compound	space group	case	method	remark	result
amorphous Al2O3 between Mo(110) electrodes with 6.2 more O per nm²	-	O atom (bonded to 3 Al at 1.76 to 2.01 Å; 3.5 Å from the defect's centre; 3.5 Å into the amorphous Al2O3 from the electrode's outer plane) at La on Al's site (2.4 Å into the amorphous Al2O3 from the electrode's outer plane) in a stack	r2SCAN ΔSCF	atoms' shifts narrowly missed their lab check; one small model of the interface; the stack has a lower, rebuilt form; the shift's zero is unsure by a few tenths of an eV	shift in the oxygen 1s core-electron binding energy from its mean between 3 and 5.5 Å from the metal in defect-free amorphous Al₂O₃ -0.06 eV
OOH on CH₂CHCH₂-precovered Ir(111) (2.9 CH₂CHCH₂/nm²)	-	surface cell area 1.03 nm²	optB88-vdW//rev-vdW-DF2	the same calculation in rev-vdW-DF2 missed its lab check on clean surfaces; an adsorbed state may be short-lived	formation energy w.r.t. H₂O(g) + H₂(g) 3.08 eV
antiferrodistortive SrTiO₃	-	F–Al complex (F_O–Al_Ti), charge +1, spin 1/2, on the O site with 4 Sr and 2 Ti at a mean 2.49 Å, about C1 symmetry, nucleus: O with 1 Al at 1.87 Å, 1 Ti at 2.18 Å and 3 Sr at 2.72 to 2.82 Å, with the most spin, mean of 2 alike	r2SCAN on HSE06 geometries	some of the distortion may be the host's own; in a test radical the isotropic part was over 25% off the all-electron value	¹⁷O isotropic hyperfine coupling constant -59.6 MHz; anisotropic ¹⁷O hyperfine coupling constant b (A∥ = a + 2b) -64.8 MHz
gas-phase intermediate on the protolysis route from SiCl(NH₂)₃ + NH₃ to Si(NH₂)₄ + HCl	-	singlet state, with the old H-N and the new Si-N as its only reacting bonds	ωB97X-D3(BJ)	-	r_H–Cl (bond formed during the reaction) 1.80 Å; hydrogen-chlorine bond order from Mayer analysis for the bond that the reaction forms 0.40
rock salt MgO	-	Na–Na complex (Na_Mg–Na_Mg), charge -1, spin 1/2, about C2v symmetry, nucleus: Mg with 6 O at 2.07 to 2.19 Å, 2.19 Å from the atom with the most spin, mean of 2 alike	DD-PBE0 on HSE06 geometries	HSE06, which gave the structure, may spread the hole too far; the isotropic part lacks core polarization	isotropic hyperfine constant a(²⁵Mg) 1.69 MHz; anisotropic ²⁵Mg hyperfine coupling constant b (A∥ = a + 2b) -0.25 MHz
hexagonal GeO₂	-	vacancy–Y complex (V_O–Y_Ge), charge +1, atom: O with 3 Ge at 1.89 to 1.93 Å, 1.9 Å from the defect	DFT (r2SCAN)	-	net Bader charge on O in the ground state -1.28 e; O Bader charge variation ΔQ with respect to the perfect lattice -0.02 e
Au	Fm3̄m	unsupported (111) film with a thickness of 0.71 nm, made, slab of 3 atomic layers, ordered Cl adlayer (6.8 atoms/nm²) on the top surface	RPBE on rescaled r2SCAN geometries	-	Fermi-level DOS normalized per conductor atom 0.475 states/(eV atom)
NbAl3	I4/mmm	He migration by the interstitial mechanism	RPBE on rescaled r2SCAN geometries	not checked against measurements; one hop wasn't confirmed by a DFT saddle, so a barrier may be higher	activation barrier for 3D migration neglecting zero-point vibrational energy 1.23 eV; migration energy Em for three-dimensional diffusion including r2SCAN ZPE 1.22 eV
SiO₂(101) (α-cristobalite, 4.9 single silanols/nm²)	-	band of the antisymmetric deformation of CH3 bonded to O (2 modes per cell) at the reacting site after the step O-H* + Hf(MeCp)2Me(OMe) → O-Hf(MeCp)Me(OMe)* + MeCpH, cell area 1.6 nm²	rev-vdW-DF2	not checked against measurements; the product may have lower forms	IIR per cell (E ⊥ surface) 1.0 km/mol
ordered Hf₀.₅Zr₀.₅O₂	Pc	Sc–Sc complex (Sc_Hf–Sc_Hf), polar orthorhombic phase, Hf and Zr in alternate (001) planes, charge -1, spin 1/2, about C1 symmetry, nucleus: Sc with 7 O at 2.06 to 2.30 Å, part of the defect, 2.25 Å from the atom with the most spin	DD-PBE0 on HSE06 geometries	not checked against measurements; this charge is never the stable one	CQ(⁴⁵Sc) 14.1 MHz
m-ZrO₂	-	Zr-site Pb (Pb_Zr), charge +1, spin 1/2, about C1 symmetry, nucleus: O with 2 Zr at 2.08 to 2.13 Å, 1 O at 2.31 Å and 1 Pb at 2.49 Å, with the most spin	hybrid DFT (HSE06)	-	smallest-magnitude principal value of the ¹⁷O hyperfine tensor 34.8 MHz; oxygen-17 hyperfine interaction tensor eigenvalue with the middle absolute value 36.4 MHz; ¹⁷O HFC principal value Aii (greatest in magnitude) -224 MHz; core correction A1c to the ¹⁷O Fermi-contact hyperfine coupling 74.5 MHz
3C-SiC	F4̄3m	Si-site W (W_Si), q = +1, 1 unpaired spin, defect density 1e20 cm⁻³, without phonon-carrier scattering	r2SCAN + T-matrix and Boltzmann transport	this method missed its lab check on dopants that give free carriers; the defect's scattering is probably a little low; leaves out scattering by the defect's spin or reorientation; the force constants are rough	mode-averaged phonon-defect scattering rate at ν = 2 THz 5.3 ns⁻¹; mode-averaged phonon-defect scattering rate at ν = 3 THz 210 ns⁻¹; mode-averaged phonon-defect scattering rate at ν = 4 THz 430 ns⁻¹; mode-averaged phonon-defect scattering rate at ν = 6 THz 200 ns⁻¹; mode-averaged phonon-defect scattering rate at ν = 8 THz 100 ns⁻¹; mode-averaged phonon-defect scattering rate at ν = 12 THz 94 ns⁻¹